DFT results

Ba5LiNb4O15 (R-3m, rhombohedral), neutral point defect Nb_{i}, 25 atoms per supercell by r2SCAN+rVV10 => density of states within about 0.4 eV of the Fermi energy 0.276 states/eV per atom
Co3FeN4 (P-43m, cubic) by PET-OMat-S (machine-learned potential) => modulus of rigidity (Hill average) 39.46 GPa, VRH-averaged elastic modulus E 112.5 GPa, maximum zone-centre phonon frequency ω_max of the modelled cell 633.9 cm⁻¹, ν_VRH 0.426, polycrystalline longitudinal elastic wave velocity v_l 6.986 km s⁻¹, transverse acoustic velocity v_T in polycrystalline form 2.507 km s⁻¹
AsHfPZr (P-6m2, hexagonal) by PBEsol => density of states within about 0.2 eV of the Fermi energy 0.244 states/eV per atom, modulus of rigidity (Hill average) 84.30 GPa, VRH-averaged elastic modulus E 211.3 GPa, elastic stiffness constant C11 214.3 GPa, elastic stiffness constant C12 95.84 GPa, elastic stiffness constant C13 105.3 GPa
ordered ZrSi0.25Ge1.75 (Cm, monoclinic) by r2SCAN => formation energy from the elements -0.63 eV/atom
Li2PtH6 (lithium hexahydridoplatinate(IV)) (Fm-3m, cubic), (111) surface plane, 7.6 Å thin film by r2SCAN => electron affinity 2.61 eV
Co2FeHf3 (P-3m1, trigonal), neutral point defect Hf_{Co} (site 2 of 3), 36 atoms per supercell by r2SCAN => mean outward NN displacement Δr around the defect 0.097 angstrom, max. displacement of host atoms 0.101 angstrom
D019 WIr3 (P63/mmc), (10-10) surface, 9.5 Å film by r2SCAN+D3(BJ)-ATM => density of states within about 0.2 eV of the Fermi energy 0.561 states/eV per atom
Bi2Te3 (R3m), sheet, 1 layer by HSE06+D3 => electron affinity 4.35 eV [measured: Bi2Te3 (R-3m): electron affinity = 5.2 eV]